[DFT-r2SCAN] amorphous InGaZnO_x (In/Ga/Zn molar ratio 1/2/1), Zn atom (bonded to 4 O; 3.78 Å from the defect) at an O vacancy holding one H (charge -1; as H on metal; the missing O was bonded to 1 In, 2 Ga and 1 Zn; nearest metals Ga at 1.6 Å, In at 1.8 Å, Ga at 2.1 Å, Zn at 2.6 Å and Zn at 3.6 Å) (remark: not checked against measurements; a learned potential made the glass; metals trap two of the electrons, and in HSE06 such forms are almost never as stable as charge +1; without the cell's charged background, about 0.2 eV higher per unit of positive charge; with the core hole its sign may differ): initial-state Zn 1s core-level binding energy shift relative to the Zn average in the defect-free film = 0.26 eV, initial-state Zn 1s core-level binding energy shift relative to the same atom in the defect-free structure = -0.06 eV